{"compound": "w-AlN", "system": "boron incorporated on the aluminum sublattice neighboring the nitrogen vacancy (B_Al–V_N)", "method": "hybrid DFT (HSE06)", "remark": "B_Al–v_N can rearrange into a lower defect", "net spin magnetic moment m_s at defect charge +3 [μ_B]": 0, "net spin magnetic moment m_s at defect charge +2 [μ_B]": 1, "net spin magnetic moment m_s at defect charge +1 [μ_B]": 0, "net spin magnetic moment m_s at defect charge 0 [μ_B]": 1, "net spin magnetic moment m_s at defect charge -1 [μ_B]": 0}
{"compound": "CaAl2Si2-type BaCd2As2", "space_group": "P-3m1", "system": "arsenic-on-cadmium antisite defect (As_Cd)", "method": "hybrid DFT (HSE06)", "remark": "further charges may be stable", "ε(0/+) − E_v [eV]": 0.98, "E_c − ε(0/+) [eV]": 0.00}
{"compound": "full-Heusler Ru2MnSi", "system": "(111) facet, top layer Mn, then Ru", "method": "DFT (r2SCAN)", "work function Φ [eV]": 4.20}
{"compound": "SrMg2N2", "space_group": "P-3m1", "system": "lithium incorporated on the strontium sublattice (Li_Sr), optimal growth conditions for forming the defect", "method": "r2SCAN with HSE06 band edges", "remark": "further charges may be stable", "formation energy in the 0 charge state with the Fermi level at the valence band maximum [eV]": 2.48, "formation energy in the -1 charge state with the Fermi level at the valence band maximum [eV]": 2.79}